Computed values

| formula | space group | system | functional | remark | result |
|---|---|---|---|---|---|
| α-Sr2VO4 | - | Cr on the vanadium site (Cr_V), 1-in-5 replacement | PBEsol | - | density of states within about 0.4 eV of the Fermi energy 0.268 states/eV per atom; spin polarization near E_F 59.42 %; total spin moment m_s of the cell 5.078 Bohr magnetons; largest atomic spin magnetic moment 1.978 Bohr magnetons |
| SrCaTe4 | P4/nbm | - | HSE06 | - | E_f -1.24 eV atom⁻¹ |
| ZrNbNO3 | P2_1 | neutral vacant N site (Va_N), simulation box of 24 atoms | r2SCAN | - | total spin moment m_s of the cell 1 Bohr magnetons; largest atomic spin magnetic moment 0.385 Bohr magnetons |
| ZrTaMo14 | Cmmm | neutral He interstitial (He_i), relative to the pure elements, supercell of 32 atoms | vdW-DF2 | doubtful: it includes the strain energy of another functional's geometry | formation energy E_f 5.26 eV |
| Lu2MnSe4 | I4_1/amd | Ca on the Lu site (Ca_Lu), 1-in-8 replacement | PBEsol | - | length of lattice vector a 7.958 angstrom; unit-cell edge length c 11.26 angstrom; ⟨d⟩ from the doped site to its 6 NNs 2.877 angstrom; relative change in volume per atom 0.001 % |
| CuSiO3 | Pmma | Nb substituting for Si, 1 in 8 | optB86b-vdW+U | not the ground state | total spin moment m_s of the cell 7 Bohr magnetons; largest atomic spin magnetic moment 0.742 Bohr magnetons |
| (10-10) ZrNb2CN2 surface | P-3m1 | 8.2 Å slab | PBEsol | - | WF 4.09 eV |
| ScPtGa | P31m | Hg on the Ga site (Hg_Ga), 1-in-9 replacement | r2SCAN | - | length of lattice vector a 7.241 angstrom; unit-cell edge length c 3.474 angstrom; ⟨d⟩ from the doped site to its 10 NNs 2.951 angstrom; relative change in volume per atom 1.268 % |
| Sr2Co2O5 | Cm | Rh on the Co site (Rh_Co) (site 1 of 2), 1-in-8 replacement | PBEsol | - | length of lattice vector a 7.713 angstrom; lattice parameter b 15.46 angstrom; unit-cell edge length c 5.415 angstrom; ⟨d⟩ from the doped site to its 4 NNs 1.994 angstrom; relative change in volume per atom 1.433 % |
| (11-20) IrSb surface | P6_3/mmc | 8.0 Å slab | HSE06 | doubtful: it includes the strain energy of another functional's geometry | specific surface energy 1.22 J m-2 |
| Ga3B5N7As | R3m | - | rVV10 | - | density of states within about 0.4 eV of the Fermi energy 0.070 states/eV per atom |
| NbAu2Ag | R3m | - | PBEsol | - | E_f -0.04 eV atom⁻¹ |